PBE predicts that Fe<sub>2</sub>GeO<sub>4</sub> (Fd-3m) has a net magnetization of 1.1 Bohr magnetons per atom.